When N-site S (next to 3 Al and 1 Ga) in InGa₃Al₂N₆ (#8) (1 out of 18) is calculated with r²SCAN, the lattice constant a is 12.02 Å, the b-axis lattice constant is 3.251 Å, the c is 7.751 Å, the mean dopant-site bond length (CN = 4) is 2.263 Å and the volume change per atom is 4.200 %.